Simulation summary

| Crystal | Case | Method | Remark | Result |
|---|---|---|---|---|
| CoCp2 adsorbed on α-cristobalite SiO2(101) with 4.9 Si-CH3 per nm² | associative (non-dissociative) adsorption at 0.61 nm⁻² | r²SCAN+rVV10 | - | energy cost of deforming the surface to its adsorbed geometry 0.04 eV; E_def(adsorbate) 0.01 eV; interaction energy of the deformed adsorbate and surface -0.58 eV; nonlocal correlation contribution to the adsorption energy (dispersion) -0.40 eV |
| CF adsorbed on a β-Si3N4(0001) surface terminated with 6.0 NH2 nm⁻² and 6.0 NH nm⁻² | associative (non-dissociative) adsorption at 0.67 nm⁻² | r²SCAN+rVV10 | at best metastable, as a reacted form is lower in r2SCAN+rVV10 | energy cost of deforming the surface to its adsorbed geometry 0.54 eV; E_def(adsorbate) 0.27 eV; interaction energy of the deformed adsorbate and surface -2.09 eV; nonlocal correlation contribution to the adsorption energy (dispersion) -0.15 eV; zero-point energy change upon adsorption (ΔZPE) 0.07 eV; highest harmonic vibrational frequency of the adsorbate 1000 cm⁻¹ |
| N adatom on clean β-Ga2O3(010) | coverage of 0.73 nm⁻² | r²SCAN+rVV10 | the surface is metastable, as it has a lower form; a bond of the surface opens | energy cost of deforming the surface to its adsorbed geometry 3.32 eV; interaction energy of the deformed adsorbate and surface -5.63 eV; nonlocal correlation contribution to the adsorption energy (dispersion) -0.08 eV; zero-point energy change upon adsorption (ΔZPE) 0.11 eV; highest harmonic vibrational frequency of the adsorbate 1149 cm⁻¹ |
| HNEtMe adsorbed on fluorinated α-Al2O3(0001), with 15.3 bridging F per nm² | associative (non-dissociative) adsorption at 0.73 nm⁻² | r²SCAN+rVV10 | - | energy cost of deforming the surface to its adsorbed geometry 0.03 eV; E_def(adsorbate) 0.00 eV; interaction energy of the deformed adsorbate and surface -0.42 eV; nonlocal correlation contribution to the adsorption energy (dispersion) -0.25 eV |
| iPrOH adsorbed on hydroxylated monoclinic HfO2(-111), with 2.3 terminal OH and 2.3 bridging OH per nm² | associative (non-dissociative) adsorption at 0.76 nm⁻² | r²SCAN+rVV10 | - | energy cost of deforming the surface to its adsorbed geometry 0.29 eV; E_def(adsorbate) 0.11 eV; interaction energy of the deformed adsorbate and surface -1.93 eV; nonlocal correlation contribution to the adsorption energy (dispersion) -0.34 eV |
| H2O on the bare aluminum (111) surface | associative (non-dissociative) adsorption at 0.91 nm⁻² | r²SCAN+rVV10 | - | energy cost of deforming the surface to its adsorbed geometry 0.05 eV; E_def(adsorbate) 0.01 eV; interaction energy of the deformed adsorbate and surface -0.48 eV; nonlocal correlation contribution to the adsorption energy (dispersion) -0.10 eV; zero-point energy change upon adsorption (ΔZPE) 0.07 eV; highest harmonic vibrational frequency of the adsorbate 3714 cm⁻¹ |
| C2H6 on the bare molybdenum (110) surface | associative (non-dissociative) adsorption at 0.89 nm⁻² | r²SCAN+rVV10 | - | energy cost of deforming the surface to its adsorbed geometry 0.01 eV; E_def(adsorbate) 0.02 eV; interaction energy of the deformed adsorbate and surface -0.36 eV; nonlocal correlation contribution to the adsorption energy (dispersion) -0.23 eV |
| SF6 adsorbed on TiN(111), with a full layer of NH in the places of the next N | coverage 1.08 per nm², intact | r²SCAN+rVV10 | an idealized termination; at best metastable, as a reacted form is lower in r2SCAN+rVV10 | energy cost of deforming the surface to its adsorbed geometry 0.01 eV; E_def(adsorbate) 0.13 eV; interaction energy of the deformed adsorbate and surface -0.41 eV; nonlocal correlation contribution to the adsorption energy (dispersion) -0.20 eV |
| Ru(EtCp)2 adsorbed on amorphous Si2N2O with 1.7 NH2, 3.4 OH and 3.4 NH per nm² | associative (non-dissociative) adsorption at 0.85 nm⁻² | r²SCAN+rVV10 | one small patch, and a learned potential made the glass; the surface is metastable, as it has a lower form | energy cost of deforming the surface to its adsorbed geometry 0.08 eV; E_def(adsorbate) 0.03 eV; interaction energy of the deformed adsorbate and surface -0.99 eV; nonlocal correlation contribution to the adsorption energy (dispersion) -0.56 eV |
| clean Si0.5Ge0.5(100)-p(2×2) with buckled dimers and adsorbed CF2 | associative (non-dissociative) adsorption at 0.82 nm⁻² | r²SCAN+rVV10 | one random arrangement of the alloy | energy cost of deforming the surface to its adsorbed geometry 0.51 eV; E_def(adsorbate) 0.13 eV; interaction energy of the deformed adsorbate and surface -2.84 eV; nonlocal correlation contribution to the adsorption energy (dispersion) -0.15 eV; zero-point energy change upon adsorption (ΔZPE) 0.08 eV; highest harmonic vibrational frequency of the adsorbate 1104 cm⁻¹ |
| CO on a Si(100)-(2×1) slab whose dimers each hold one NH2 and one H, with all NH2 on the same side of the row | associative (non-dissociative) adsorption at 0.85 nm⁻² | r²SCAN+rVV10 | at best metastable, as a reacted form is lower in r2SCAN+rVV10 | energy cost of deforming the surface to its adsorbed geometry 0.01 eV; E_def(adsorbate) 0.00 eV; interaction energy of the deformed adsorbate and surface -0.16 eV; nonlocal correlation contribution to the adsorption energy (dispersion) -0.07 eV; zero-point energy change upon adsorption (ΔZPE) 0.02 eV; highest harmonic vibrational frequency of the adsorbate 2188 cm⁻¹ |
| SiCl4 on the bare copper (100) surface | associative (non-dissociative) adsorption at 0.99 nm⁻² | r²SCAN+rVV10 | at best metastable, as a reacted form is lower in r2SCAN+rVV10 | energy cost of deforming the surface to its adsorbed geometry 0.00 eV; E_def(adsorbate) 0.00 eV; interaction energy of the deformed adsorbate and surface -0.56 eV; nonlocal correlation contribution to the adsorption energy (dispersion) -0.38 eV; zero-point energy change upon adsorption (ΔZPE) 0.00 eV; highest harmonic vibrational frequency of the adsorbate 616 cm⁻¹ |
| atomic Cl adsorbed on diamond(111), with one H on each top C atom | coverage of 1.14 nm⁻² | r²SCAN+rVV10 | the gap nearly closes, so it's sensitive to the cell and method | energy cost of deforming the surface to its adsorbed geometry 0.02 eV; interaction energy of the deformed adsorbate and surface -1.23 eV; nonlocal correlation contribution to the adsorption energy (dispersion) -0.10 eV; zero-point energy change upon adsorption (ΔZPE) 0.01 eV; highest harmonic vibrational frequency of the adsorbate 113 cm⁻¹ |
| atomic O adsorbed on the clean GaAs(110) surface | coverage of 0.74 nm⁻² | r²SCAN+rVV10 | a bond of the surface opens | energy cost of deforming the surface to its adsorbed geometry 0.98 eV; interaction energy of the deformed adsorbate and surface -5.36 eV; nonlocal correlation contribution to the adsorption energy (dispersion) -0.07 eV; zero-point energy change upon adsorption (ΔZPE) 0.08 eV; highest harmonic vibrational frequency of the adsorbate 722 cm⁻¹ |
| aniline adsorbed on hydroxylated monoclinic ZrO2(-111), with 4.5 bridging OH per nm² | coverage 0.75 per nm², intact | r²SCAN+rVV10 | a bond of the surface opens | energy cost of deforming the surface to its adsorbed geometry 0.69 eV; E_def(adsorbate) 0.08 eV; interaction energy of the deformed adsorbate and surface -2.24 eV; nonlocal correlation contribution to the adsorption energy (dispersion) -0.49 eV |
| SiMe3(NHSiMe3) adsorbed on bare W(110) | associative (non-dissociative) adsorption at 0.88 nm⁻² | r²SCAN+rVV10 | at best metastable, as a reacted form is lower in r2SCAN+rVV10 | energy cost of deforming the surface to its adsorbed geometry 0.19 eV; E_def(adsorbate) 0.56 eV; interaction energy of the deformed adsorbate and surface -1.76 eV; nonlocal correlation contribution to the adsorption energy (dispersion) -0.88 eV |
| AlCl3 adsorbed on a free monolayer of MoS2, with one top S in 16 missing | coverage 0.72 per nm², intact | r²SCAN+rVV10 | - | energy cost of deforming the surface to its adsorbed geometry 0.02 eV; E_def(adsorbate) 0.27 eV; interaction energy of the deformed adsorbate and surface -1.15 eV; nonlocal correlation contribution to the adsorption energy (dispersion) -0.37 eV; zero-point energy change upon adsorption (ΔZPE) 0.02 eV; highest harmonic vibrational frequency of the adsorbate 573 cm⁻¹ |
| acetic acid adsorbed on a free monolayer of h-BN | associative (non-dissociative) adsorption at 0.74 nm⁻² | r²SCAN+rVV10 | - | energy cost of deforming the surface to its adsorbed geometry 0.01 eV; E_def(adsorbate) 0.00 eV; interaction energy of the deformed adsorbate and surface -0.33 eV; nonlocal correlation contribution to the adsorption energy (dispersion) -0.19 eV |
| SiBr4 adsorbed on bare Rh(111) | coverage 1.01 per nm², intact | r²SCAN+rVV10 | at best metastable, as a reacted form is lower in r2SCAN+rVV10 | energy cost of deforming the surface to its adsorbed geometry 0.09 eV; E_def(adsorbate) 0.06 eV; interaction energy of the deformed adsorbate and surface -1.37 eV; nonlocal correlation contribution to the adsorption energy (dispersion) -0.72 eV; zero-point energy change upon adsorption (ΔZPE) 0.00 eV; highest harmonic vibrational frequency of the adsorbate 472 cm⁻¹ |
| SiH3(NiPr2) adsorbed on the clean NiSi(010) surface, indexed in the Pnma setting with b shortest | associative (non-dissociative) adsorption at 0.89 nm⁻² | r²SCAN+rVV10 | the thin slab distorts; the surface is metastable, as it has a lower form | energy cost of deforming the surface to its adsorbed geometry 0.41 eV; E_def(adsorbate) 1.99 eV; interaction energy of the deformed adsorbate and surface -4.18 eV; nonlocal correlation contribution to the adsorption energy (dispersion) -0.75 eV |
| HCl on AlN(0001) terminated by a 3:1 mix of OH and H2O on the top Al atoms | associative (non-dissociative) adsorption at 1.00 nm⁻² | r²SCAN+rVV10 | the slab has an unscreened polarization field; the surface is metastable, as it has a lower form; at best metastable, as a reacted form is lower in r2SCAN+rVV10 | energy cost of deforming the surface to its adsorbed geometry 0.04 eV; E_def(adsorbate) 0.01 eV; interaction energy of the deformed adsorbate and surface -0.27 eV; nonlocal correlation contribution to the adsorption energy (dispersion) -0.10 eV; zero-point energy change upon adsorption (ΔZPE) 0.05 eV; highest harmonic vibrational frequency of the adsorbate 2767 cm⁻¹ |
| H2O on a Ge(100)-(2×1) slab whose dimers each hold one OH and one H, with all OH on the same side of the row | associative (non-dissociative) adsorption at 0.78 nm⁻² | r²SCAN+rVV10 | - | energy cost of deforming the surface to its adsorbed geometry 0.08 eV; E_def(adsorbate) 0.02 eV; interaction energy of the deformed adsorbate and surface -0.81 eV; nonlocal correlation contribution to the adsorption energy (dispersion) -0.11 eV; zero-point energy change upon adsorption (ΔZPE) 0.09 eV; highest harmonic vibrational frequency of the adsorbate 3850 cm⁻¹ |
| SiF4 adsorbed on θ-TaN(0001), with a full layer of NH in the places of the next N | coverage 1.12 per nm², intact | r²SCAN+rVV10 | an idealized termination | energy cost of deforming the surface to its adsorbed geometry 0.01 eV; E_def(adsorbate) 0.00 eV; interaction energy of the deformed adsorbate and surface -0.28 eV; nonlocal correlation contribution to the adsorption energy (dispersion) -0.20 eV; zero-point energy change upon adsorption (ΔZPE) 0.01 eV; highest harmonic vibrational frequency of the adsorbate 1021 cm⁻¹ |
| Co(CO)3(NO) adsorbed on hydroxylated anatase TiO2(001), with 4.7 terminal OH per nm² | coverage 0.78 per nm², intact | r²SCAN+rVV10 | the real surface's reconstruction is left out | energy cost of deforming the surface to its adsorbed geometry 0.01 eV; E_def(adsorbate) 0.01 eV; interaction energy of the deformed adsorbate and surface -0.61 eV; nonlocal correlation contribution to the adsorption energy (dispersion) -0.35 eV |